DFT results

Task: estimate the DFT (r2SCAN) result for AsBiCs₂Sn (space group Ima2).
Answer: mass density 4.84 g/cc, decomposition energy ΔEd (compound minus competing phases) 19 meV atom⁻¹ and E_coh 2.45 eV/atom

Task: estimate the DFT (r2SCAN) result for CaMg₂Si₂ (space group P4/mmm).
Answer: magnetization M 0.00 μB/atom

Task: estimate the r²SCAN+rVV10 result for Bi₂O₂S (space group Pnnm).
Answer: m*_DOS,e 0.23 m_0, minimum directional electron effective mass 0.18 m_0, electron effective mass in the heaviest direction 0.37 m_0, vertical energy gap from the conduction band edge to the next band up 0.75 eV, hole density-of-states effective mass 3.18 m_0 and effective hole mass mh* along the direction of smallest mass 0.53 m_0

Task: estimate the hybrid DFT (HSE06) result for Be₃Li₂Te₄ (space group P4̄m2).
Answer: theoretical VBM–CBM gap 2.34 eV